Within PBEsol, HfZr2N3 (C2/m) is found to have a DOS near EF (about ±0.4 eV) of 0.321 states/eV per atom.
gray antimony (Sb) was studied in WC (remark: doubtful), where its DOS near EF (about ±0.4 eV) equals 0.196 states/eV per atom.
Within r2SCAN+rVV10, W3NbS7Se (P3m1) (biaxially strained by +1% in the (0001) plane) (remark: doubtful) is found to have a DOS near EF (about ±0.4 eV) of 0.186 states/eV per atom.
Ta6NbC7 (R-3m) was studied in PBE, where its DOS near EF (about ±0.4 eV) equals 0.310 states/eV per atom.